First-principles data

Pd₂Ni₂TiZrHfAs₄ in Pm, no. 6 by r2SCAN => number of electrons in occupied 5d states per Hf atom 3.0, occupied Hf 5d band center relative to the Fermi level -3.16 eV, number of electrons in occupied 4d states per Zr atom 3.2, occupied Zr 4d band center relative to the Fermi level -2.99 eV, number of electrons in occupied 3d states per Ti atom 2.9, occupied Ti 3d band center relative to the Fermi level -2.33 eV
Mn5Co2 in R-3m by r2SCAN => 3d-projected local density of states at the Fermi level per eV per manganese atom 0.37, 3d-projected local density of states at the Fermi level per eV per cobalt atom 0.18
Bi₂TeO₆ in Cmce, no. 64 by r2SCAN => mean net atomic charge of Bi from Bader analysis 2.01 e, mean net atomic charge of Te from Bader analysis 3.46 e, mean net atomic charge of O from Bader analysis -1.25 e
C₁₅H₁₇ClN₂O in P-1, no. 2 by r²SCAN+rVV10 => number of electrons in occupied 2p states per C atom 2.8, occupied C 2p band centre relative to the VBM -5.59 eV, number of electrons in occupied 1s states per H atom 0.6, occupied H 1s band centre relative to the VBM -6.40 eV, number of electrons in occupied 2p states per O atom 5.0, occupied O 2p band centre relative to the VBM -4.67 eV
InAg₆Mg₂ in P4₂/mnm, no. 136 by r2SCAN => 4d-projected local density of states at the Fermi level per eV per silver atom 0.038, 5s-projected local density of states at the Fermi level per eV per indium atom 0.086, 5p-projected local density of states at the Fermi level per eV per indium atom 0.61
Mn₅SnP₆O₂₄ in P1, no. 1 by r²SCAN+U => number of electrons in occupied 3d states per Mn atom 4.9, occupied Mn 3d band centre relative to the VBM -3.60 eV, number of electrons in occupied 5s states per Sn atom 0.6, occupied Sn 5s band centre relative to the VBM -9.56 eV, number of electrons in occupied 5p states per Sn atom 0.9, occupied Sn 5p band centre relative to the VBM -7.01 eV
Ag2CdSiO4 in I-4 by r2SCAN => conduction-band density-of-states effective mass 0.34 m_e, effective density of states at the conduction band edge at 300 K 5.1e+18 cm⁻³, effective hole mass 1.3 m_e, density of states effective mass of holes 1.4 m_e, effective density of states in the valence band at 300 K 4.1e+19 cm⁻³, valence-band separation Ev1 − Ev2 0.99 eV
TcCuTlF₆ in P312, no. 149 by r2SCAN => dNN(Tc–F) 1.96 Å, dNN(Cu–F) 2.20 Å, dNN(Tl–F) 2.78 Å
Ir₈Fe₃ in C2/m, no. 12 by r2SCAN => elastic constant C44 207 GPa, elastic constant C55 157 GPa, elastic constant C66 204 GPa, elastic constant C15 -32.5 GPa, elastic constant C25 -13.7 GPa, elastic constant C35 45.2 GPa
LiPuBi in P63/mmc by r2SCAN => magnetization 0.92 T, P(EF) 100 %
RbCeZnS3 in Cmcm by r²SCAN+rVV10 => calculated Eg (direct) 1.05 eV
Ir₂Sr₃Ba in C2/m, no. 12 by r²SCAN+rVV10 => elastic constant C11 38.9 GPa, elastic constant C12 11.1 GPa, elastic constant C13 8.0 GPa, elastic constant C22 91.2 GPa, elastic constant C23 16.1 GPa, elastic constant C33 40.3 GPa
TaNaCs₂Se₄ in Fddd, no. 70 by r²SCAN+rVV10 => number of electrons in occupied 5p states per Cs atom 6.0, occupied Cs 5p band centre relative to the VBM -7.73 eV, number of electrons in occupied 5d states per Ta atom 3.7, number of electrons in occupied 4p states per Se atom 4.8, occupied Se 4p band centre relative to the VBM -1.34 eV
KTl2VCl6 in R-3 by r²SCAN+U+rVV10 => average QTAIM atomic volume of K 20.2 Å^3, average QTAIM atomic volume of Tl 33.3 Å^3, average QTAIM atomic volume of V 9.3 Å^3, average QTAIM atomic volume of Cl 30.6 Å^3
Ti4IrBi2 in I4/mcm by r2SCAN (remark: With all its spins parallel, the crystal lies 4.4 meV per spin above this order in r2SCAN, which is far less than in the model. So its spins don't follow the model, and none of these values can be relied on) => AFM–PM transition temperature TN 116 K, mean-field ordering temperature 168 K, Weiss temperature -14 K, bandwidth of spin-wave excitations 164 meV, highest magnon speed 46 km/s
Au₄Pd₃Sc₂ in C2/m, no. 12 by r2SCAN => density of states at the Fermi energy 0.47 per eV per atom
Zn₉Mg₂La₃ in Immm, no. 71 by r2SCAN => elastic constant C11 131 GPa, elastic constant C12 51.6 GPa, elastic constant C13 27.0 GPa, elastic constant C22 97.2 GPa, elastic constant C23 43.1 GPa, elastic constant C33 103 GPa
Cr₄WTi in F-43m, no. 216 by r2SCAN => 3d-projected local density of states at the Fermi level per eV per titanium atom 0.82, 5d-projected local density of states at the Fermi level per eV per tungsten atom 0.61, 3d-projected local density of states at the Fermi level per eV per chromium atom 0.88
InMg₆Ba₂ in C2/m, no. 12 by r2SCAN => 5d-projected local density of states at the Fermi level per eV per barium atom 0.85, 5s-projected local density of states at the Fermi level per eV per indium atom 0.042, 5p-projected local density of states at the Fermi level per eV per indium atom 0.61
FeH2C8O8F12 in P-1 by r²SCAN+U+rVV10 => calculated Eg (direct) 3.23 eV
MgAgIn in P-62m by r2SCAN => bulk modulus 61 GPa
OsKBr₆ in R-3m, no. 166 by r²SCAN+rVV10 shifted to the HSE06 gap => ordinary refractive index at 589 nm 2.41, RI at 589 nm (along c) 2.83
In₂BeSe₄ in I-42m, no. 121 by r²SCAN+rVV10 shifted to the HSE06 gap => ordinary refractive index at 589 nm 2.88, RI at 589 nm (along c) 2.87
Li₂NH₁₄B₃ in Pnma, no. 62 by r2SCAN => calculated band gap 7.01 eV
Ag₂Cr₂O₇ (disilver dichromate) in C2/m, no. 12 by HSE06 => calculated band gap 1.99 eV
PtCuSr₂O₆ in P2₁/c, no. 14 by r2SCAN => magnitude of ms(Cu) with SOC 0.84 μB, magnitude of ms(Pt) with SOC 0.38 μB, magnitude of ms(O) with SOC 0.22 μB, total spin mag. moment incl. SO coupling 2.71 μB per formula unit
Ta₃ZnMg₄N₈ in R-3m, no. 166 by r2SCAN => ε1 at 633 nm 6.5, ε2 at 633 nm 1.5
Sn₄Au₃IrSr₂ in P-4m2, no. 115 by r2SCAN => product of resistivity and electron mean free path along the least favourable axis 48.5 ×10⁻¹⁶ Ω m²
UCeO₅ in C2/c, no. 15 by r2SCAN => mean net atomic charge of Ce from Bader analysis 2.45 e, mean net atomic charge of U from Bader analysis 3.03 e, mean net atomic charge of O from Bader analysis -1.10 e
Ta2PtC in R-3m by r2SCAN => density of states at the Fermi energy including spin-orbit interaction 0.60 per eV per atom, cohesive energy including spin-orbit coupling 7.60 eV per atom
SnCuOS in P4/nmm, no. 129 by r²SCAN+rVV10 => R(450 nm) 19 %, R(550 nm) 12 %, R(633 nm) 9 %, R(650 nm) 11 %
CoAsTe in Pmn2₁, no. 31 by r2SCAN => imaginary part of the interband dielectric function at 3 eV 23, imaginary part of the interband dielectric function at 5 eV 9.8